Computed values

SiO$_{2}$/4H-SiC(11-20) stack, Si atom (bonded to 3 C at 1.90 to 1.96 Å and 1 Si at 2.52 Å; 2.2 Å from the defect's centre; 0.6 Å into the 4H-SiC from the interface) at an O vacancy with added H (charge -1; 0.8 Å into the amorphous SiO2 from the interface) in a stack by HSE06 ΔSCF (remark: atoms' shifts narrowly missed their lab check; one small model of the interface; its carriers may lie in a trap of the stack's own; the passivant doesn't stay bonded at the defect; the frozen core made Si's shifts 12% too large in test molecules) => core-level Si 2p binding-energy shift (relative to the mean line inside the 4H-SiC without the defect) -0.57 eV
Si-substituted Ni site at the metastable NiAl(110)–N-terminal wurtzite AlN(000-1) coincidence-lattice interface, interfacial solute density of one atom per 0.93 nm², 8:11 surface cells in coincidence at 12.4°, AlN side strained by 3.7% and -2.7% by RPBE (remark: the same calculation in r2SCAN missed its lab check; an idealized interface, with no sites tried inside the AlN; the clean interface may be only metastable; the conductor would break within itself first; the fracture surfaces are metastable; includes a transfer of charge that parted faces wouldn't have) => Rice-Wang change in the work of separation per solute atom (negative if embrittling) (solute on the AlN fracture surface) -3.26 eV
reaction Ru(PhEt)(chd)* + O* → Ru(cyclo[CH2CHCHCHCHCH])(PhEt)* + OH* on Ru(10-15) precovered with 5.9 O per nm², 1.69 nm² cell, PhEt: ethylbenzene, chd: 1,3-cyclohexadiene by optB88-vdW//rev-vdW-DF2 (remark: the same calculation in rev-vdW-DF2 missed its lab check on clean surfaces' barriers; a bond is so stretched that an adsorbate may be little more than its pieces; the layer rearranges into a higher form than its reference, and a lower one may exist; the barrier may be far too high, as the path may not begin at the reactant's lowest pose; the search may have missed a lower arrangement of the layer; a lower path, on which other bonds change too, may exist; only an estimate, as no saddle converged) => activation barrier from the separately adsorbed reactants 1.36 eV
4H-SiC, nearest-neighbor Cl$_{\mathrm{C}}$–P$_{\mathrm{Si}}$ pair, 4H, charge state +1, spin 1/2, hh configuration on C and Si sites, near-Cs symmetry by r²SCAN on HSE06 geometries => net spin on all the C atoms 0.27 electrons, net spin on all the Cl atoms 0.02 electrons, net spin on all the P atoms 0.00 electrons, net spin on all the Si atoms 0.71 electrons
Cu(dmap) adsorbed on Al-terminated θ-CuAl2(001) precovered with 10.9 O per nm², 1.83 nm² cell, dmap: 1-dimethylamino-2-propoxide by rev-vdW-DF2 (remark: the surface itself rearranges; the layer rearranges into a lower form than its reference) => shortest bond from adsorbate Cu to surface Al 2.44 Å, shortest bond from adsorbate Cu to surface Cu 2.54 Å, shortest bond from adsorbate O to surface Al 1.75 Å, C-C bond length within the adsorbate 1.52 Å, C-O bond length within the adsorbate 1.42 Å, Cu-N bond length within the adsorbate 2.15 Å
bimolecular gas-phase exchange TiHI$_{3}$ + AlH$_{3}$ → TiH$_{2}$I$_{2}$ + AlH$_{2}$I by CCSD(T)//ωB97X-D3(BJ) (remark: not checked against measurements) => reaction enthalpy at 298 K 51.4 kJ/mol
hafnon (HfSiO$_{4}$), nearest-neighbor F$_{\mathrm{O}}$–La$_{\mathrm{Hf}}$ pair, charge 0, Cs symmetry, local vibrational mode: the only one, mainly a stretch of Si-F, in a phonon gap by PBEsol at r²SCAN's lattice (remark: its lab check passed, but had no case like this) => harmonic wavenumber 757 cm-1
short-circuited Mo(110)/wurtzite Al$_{0.67}$Sc$_{0.33}$N(0001)/Mo(110) capacitor, 8 cation planes thick, ordered alloy with zigzag chains of the rarer cation, bcc Mo strained to fit the film, single domain, with 1/3 F added for each outermost cation at its top interface, polarized toward the top interface by PBEsol with a finer k-mesh on r²SCAN+rVV10 geometries (remark: not checked against measurements; includes any change in the interface's reconstruction) => energy change from the stoichiometric interface (relative to F2 at 0 K, uncorrected) -3.52 eV per F added
rutile TiO$_{2}$ in P4$_{2}$/mnm, Mn$_{\mathrm{Ti}}$ defect, spin magnetic moments of 4 and 5 μB in charge states -1 and -2, respectively by HSE06 + one-dimensional multiphonon theory (remark: the carrier changes its orbital on the way; depends on the cell's size; the host also self-traps holes; from an extrapolated curve; other routes probably dominate; such values missed their lab check badly, and real capture can be far faster) => direct multiphonon capture cross-section at 300 K (hole capture at charge -2) 1.4e-22 cm², direct multiphonon capture cross-section at 150 K (hole capture at charge -2) 4.9e-23 cm², direct multiphonon capture cross-section at 450 K (hole capture at charge -2) 3.8e-22 cm², direct multiphonon capture coefficient at 300 K (hole capture at charge -2) 1e-15 cm³/s, activation energy of the capture cross-section near 300 K (hole capture at charge -2) 0.06 eV
gaseous CuTi2(OiPr)9Cl, from the crystal with space group P-1, 2 formula units per primitive cell by rev-vdW-DF2 => dipole moment 6.29 D, mean Cu-Cl bond length 2.171 Å, mean Ti-O bond length 1.992 Å, mean Cu-O bond length 2.115 Å, mean bridged Cu-Ti distance 2.970 Å, mean bridged Ti-Ti distance 3.061 Å
wurtzite GaN, nearest-neighbor Ge$_{\mathrm{Ga}}$–Mn$_{\mathrm{Ga}}$ pair, charge +1, spin 2, about C1 symmetry, nucleus: Ga with 4 N at 1.93 to 1.95 Å, 3.21 Å from the atom with the most spin by r²SCAN on HSE06 geometries (remark: the isotropic part lacks core polarization; in a test radical the isotropic part was over 25% off the all-electron value) => isotropic ⁶⁹Ga hyperfine coupling a 18.2 MHz, axial ⁶⁹Ga hyperfine coupling b (A∥ = a + 2b) 1.10 MHz
migration of the complex of substitutional Ti and a vacancy on Al sites along the Σ3 (111) symmetric tilt grain boundary about [1-10] in CsCl-structured RhAl by RPBE (remark: not checked against measurements) => segregation energy from the same defect in bulk RhAl (negative if bound) -0.98 eV
Li on Ti's site in amorphous TiB2, mean over sites by RPBE on r²SCAN geometries (remark: not checked against measurements; a learned potential made the glass) => substitution energy (against bulk Li and bulk Ti) 1.81 eV
AuAl2 in Fm-3m, Cu migration by the vacancy mechanism, on Al's site, paired with a vacancy of Al by optB86b-vdW on r²SCAN geometries (remark: not checked against measurements; an upper bound; activation energies built on it missed their lab check) => migration barrier (in all three dimensions) 0.94 eV, top of the highest hop in which the guest moves (above the lowest guest-vacancy pair) 0.63 eV
monoclinic-phase (P21/c) Hf$_{0.5}$Zr$_{0.5}$O$_{2}$ (001) capacitor with shorted Ta-terminated TaN(111) top and bottom electrodes, 8 cation planes thick, ordered alloy, clamped to the polar phase's lattice, twofold axis a along the polar phase's long axis, rock-salt TaN strained to fit the film, abrupt single-domain model by HSE06 band edges on the r²SCAN+rVV10 line-up (remark: this method missed its lab check) => electron barrier (mean of both interfaces) 0.83 eV, hole barrier (mean of both interfaces) 4.63 eV
interstitial O near the interface of Al2O3 on As-terminated In0.5Ga0.5As(001), 0.2 Å into the In0.5Ga0.5As from interface 1, the upper As-terminated (001) face of In0.5Ga0.5As against Al2O3, bonded to 1 Al + 1 As at charge +2, bonded to 1 Al + 1 As at charge 0 by TASK (remark: one site in one model; includes a wider rearrangement of the stack; the same calculation in HSE06 missed its lab check) => effective correlation energy U (charge +1) -0.06 eV
monoclinic ZrO2 in P21/c, N on O's site next to Si on Zr's site, in its lowest form at each charge by DD-r²SCAN (remark: its two charges lie on unlike sites or axes; not checked against measurements) => transition level above valence band (+2/-1) 2.62 eV, pressure coefficient of the transition level's height above the valence band (+2/-1) 10 meV/GPa, pressure coefficient of the transition level's depth below the conduction band (+2/-1) -8 meV/GPa
Si2N2O in Cmc21, N on O's site next to N on O's site, in its lowest form at each charge by hybrid DFT (HSE06) (remark: the supercell may bias an open shell's anisotropy; not checked against measurements) => change in formation energy at a hydrostatic volume change of -1.5% (charge +1, Fermi level at the valence band top) 108 meV, change in formation energy at a hydrostatic volume change of +1.5% (charge +1, Fermi level at the valence band top) -96 meV, change in formation energy at -2% biaxial strain in the (001) plane (charge +1, Fermi level at the valence band top) 276 meV, change in formation energy at +2% biaxial strain in the (001) plane (charge +1, Fermi level at the valence band top) -249 meV, change in formation energy at -1% strain under uniaxial stress along [100] (charge +1, Fermi level at the valence band top) -28 meV, change in formation energy at +1% strain under uniaxial stress along [100] (charge +1, Fermi level at the valence band top) 19 meV
Si vacancy near the interface of nitrided SiO2 on Si(110), in Si, 2.7 Å from interface 1, site coordinated by 4 Si, E$_{F}$ at the Si VBM, chemical potential referenced to Si by hybrid DFT (HSE06) (remark: one site in one model; the defect moves or rebonds away from this site; includes a wider rearrangement of the stack; its rebonding leaves an atom further out short of a bond; not checked against measurements) => formation energy (charge 0) 3.02 eV
ordered Hf$_{0.5}$Zr$_{0.5}$O$_{2}$ in Pc, nearest-neighbor Al$_{\mathrm{Hf}}$–C$_{\mathrm{O}}$ pair, polar orthorhombic phase, Hf and Zr in alternate (001) planes, charge 0, at a 3-fold site of O, C1 symmetry, atom: the defect's C, with 1 O, 1 Al and 1 Zr as neighbours by DFT (r2SCAN) => single-atom (Einstein) wavenumber (stiffest axis, with all other atoms held) 758 cm-1, single-atom (Einstein) wavenumber (middle axis, with all other atoms held) 589 cm-1, single-atom (Einstein) wavenumber (softest axis, with all other atoms held) 377 cm-1
B(OH)$_{2}$-OSi(OH)$_{3}$ + H$_{3}$O⁺ acid hydrolysis reaction in water (B-O cleavage, borosilicate glass cluster model), explicit solvation by 6 further H2O, 1 mol dm⁻³ etchant, by an associative mechanism by LC-ωPBE-D3(BJ)/SMD//B3LYP-D4 (remark: this method missed its lab check; the change with temperature is unreliable; probably too high, as the hydronium must stay beside the bond) => log10 of the Eyring rate per bond in s⁻¹ (80 °C, 1 mol/L of etchant) 3.3, log10 of the Eyring rate per bond in s⁻¹ (160 °C, 1 mol/L of etchant) 3.1
pseudomorphic Al0.25Ga0.75N on GaN(0001), N atom (bonded to 4 Ga at 1.94 to 1.96 Å; 3.2 Å from the defect's centre; 4.2 Å into the GaN from the interface at the Ga face (0001) of GaN) at an N vacancy (charge 0; spin moment 1 μB; 4.2 Å into the GaN from the interface at the Ga face (0001) of GaN) in a stack by r²SCAN ΔSCF on HSE06 geometries (remark: atoms' shifts narrowly missed their lab check; one small model of the interface; the alloy is an ordered stand-in; the mean of any spin-split line) => core-level N 1s binding-energy shift (relative to the mean line inside the GaN without the defect) -0.12 eV
bare Pt(111), ordered monolayer of the phosphonic acid C6H6F9O3P (R-PO(OH)2 → RPO3H* + ½ H2, R = 1H,1H,2H,2H-perfluorohexyl), 3.75 molecules per nm², 1 per cell by optB88-vdW on rev-vdW-DF2 geometries (remark: this kind of calculation missed its lab check; such changes were mostly too negative; noisy by about 0.05 eV) => change in work function on coating 0.06 eV
F-covered Cu(100) at a coverage of 7.9 F atoms/nm², starting from the clean surface, removal of one surface atom as CuF(g), 1.01 nm² supercell by r²SCAN+rVV10 (remark: not checked against measurements; an upper bound) => removal energy (at the easiest site found, with any ligands taken from the surface) 3.89 eV
beta-Si$_{3}$N$_{4}$ in P6$_{3}$/m, nearest-neighbor B$_{\mathrm{Si}}$–Mg$_{\mathrm{Si}}$ pair, charge 0, spin 1/2, about C1 symmetry, nucleus: Si with 4 N at 1.70 to 1.92 Å, 2.72 Å from the atom with the most spin by hybrid DFT (HSE06) => net spin on the atom (in its Voronoi cell) 0.020 electrons, net s spin on the atom (in its PAW sphere) 0.005 electrons, net p spin on the atom (in its PAW sphere) 0.011 electrons, net d spin on the atom (in its PAW sphere) 0.002 electrons
monoclinic HfO$_{2}$ in P2$_{1}$/c, nearest-neighbor Nb$_{\mathrm{Hf}}$–F$_{\mathrm{i}}$ pair, charge -1, spin 1/2, about C1 symmetry, nucleus: Nb with 7 O at 2.02 to 2.35 Å and 1 F at 2.50 Å, part of the defect and with the most spin by PBEsol on HSE06 geometries (remark: not checked against measurements) => quadrupole coupling eQVzz/h of ⁹³Nb 74.2 MHz
non-crystalline In-Zn oxide of metal composition In:Zn = 1:3, O atom (neighbours Zn at 1.95 Å (which has 4 O), Zn at 2.01 Å (4 O), Zn at 2.02 Å (4 O), In at 2.28 Å (6 O)), pristine, quenched model 5, 1 eV broadening, energies calibrated against the measured ZnO peak by LAK with a full core hole on r²SCAN geometries (remark: not checked against measurements; a learned potential made the glass) => peak cross-section of the O K-edge absorption (1st of 3 peaks) 1.09 Mb, peak cross-section of the O K-edge absorption (2nd of 3 peaks) 0.64 Mb, peak cross-section of the O K-edge absorption (3rd of 3 peaks) 0.39 Mb
diamond cubic Si in Fd-3m, W on Si's site, charge -1, 1 unpaired electron, no free-carrier scattering, 1e20 defects/cm³ by HSE06 (partly with r²SCAN force constants) + T-matrix and Boltzmann transport (remark: the same calculation in r2SCAN missed its lab check on dopants that give free carriers; leaves out scattering by the defect's spin or reorientation; from a small supercell, whose images affect the defect strongly; the force constants are rough) => lattice thermal conductivity at 200 K 74.7 W/(m K), lattice thermal conductivity at 400 K 47.2 W/(m K), lattice thermal conductivity at 600 K 35.5 W/(m K)
amorphous mixed oxide of indium, gallium and zinc in the atomic proportions 1:3:6, O atom (neighbours Ga at 1.81 Å (which has 4 O), Zn at 1.90 Å (4 O), Zn at 1.97 Å (4 O); 2.46 Å from the defect) at an O vacancy (charge 0; the missing O was bonded to 2 Ga and 2 Zn; nearest metals Ga at 1.5 Å, Zn at 1.6 Å, Zn at 2.3 Å, Ga at 2.7 Å and Ga at 3.5 Å) by LAK with a full core hole on r²SCAN geometries (remark: such values missed their lab check; a learned potential made the glass) => shift of the onset of the O K-edge absorption (relative to the same atom without the defect) -0.35 eV, shift of the centroid of the O K-edge absorption (relative to the same atom without the defect) -0.13 eV
CuAu-I ordered InGaAs2 in P-4m2, Ni on Ga's site, an ordered alloy, in its lowest form at each charge by DFT (r2SCAN) (remark: not checked against measurements) => relaxation volume (charge -1, Fermi level at the valence band top) -7.5 Å³, relaxation volume (charge -1, Fermi level at the conduction band bottom) -22.9 Å³, slope of the formation energy with tensile biaxial strain in the (001) plane (charge -1, Fermi level at the valence band top) 36 meV/%, slope of the formation energy with tensile strain under uniaxial stress along [100] of the tetragonal cell (charge -1, Fermi level at the valence band top, minimum over orientations) -7 meV/%, slope of the formation energy with tensile strain under uniaxial stress along [100] of the tetragonal cell (charge -1, Fermi level at the valence band top, maximum over orientations) 42 meV/%
dissociation of adsorbed Al(CH$_{3}$)$_{2}$Cl into adsorbed Al(CH$_{3}$)$_{2}$ and Cl on CO-precovered Al/Co-terminated CoAl(110) (6.6 CO/nm²), supercell area of 0.91 nm² by harmonic transition-state theory on optB88-vdW//rev-vdW-DF2 (remark: the same calculation in rev-vdW-DF2 missed its lab check on clean surfaces' barriers; may be too fast, as any rise to the separated fragments isn't counted) => log10 of the forward rate constant in s⁻¹ (200 °C) 5.4, log10 of the forward rate constant in s⁻¹ (300 °C) 6.7, log10 of the forward rate constant in s⁻¹ (400 °C) 7.6
second transition state in the aqueous oxidation of the Si-Sb bond of SiF3-SbH2 (a cluster model of antimony-doped silicon) by HO2⁻, 3 further explicit waters, etchant at 1 mol/L, multistep oxidation; at this point: Sb-O forms, Si-Sb breaks, O-O breaks and H transfer by ωB97M-V/SMD//B3LYP-D4 => Si-Sb Wiberg bond order (bond to the leaving group) 0.66, intrinsic atomic orbital charge on the central Si 1.77 e, intrinsic atomic orbital charge on the leaving Sb 0.00 e